| compound | symmetry | method | net magnetic moment [μB/atom] |
|---|---|---|---|
| VFeCo₂ | P4/mmm | r2SCAN meta-GGA | 0.7 |
| Hf₃RuAl₃Ge₂ | P6̄2m | r2SCAN meta-GGA | 0.0 |
| Mg₆NiO₈ | Fm3̄m | r2SCAN+U | 0.0 |
| C10H8MnN14 | P-1 | r2SCAN+rVV10 | 0.0 |
| Mn₂MoAl | P4/mmm | r2SCAN meta-GGA | 1.3 |
| Zn3Co3(AsO4)4 | P21/c | r2SCAN+U | 0.0 |
| GdFe₅P₃ | Pnma | r2SCAN meta-GGA | 0.0 |
| La₄SnAs₂ | I4̄2d | r2SCAN+rVV10 | 0.1 |
| Cr₂GeTe₆ | P3̄1m | r2SCAN+rVV10 | 0.0 |
| Y3Se | P-6m2 | r2SCAN+rVV10 | 0.0 |
| Ti₃TaMn₈ | P3m1 | r2SCAN meta-GGA | 0.0 |
| MnIn(BO₃)₂ | P1̄ | r2SCAN+U | 0.0 |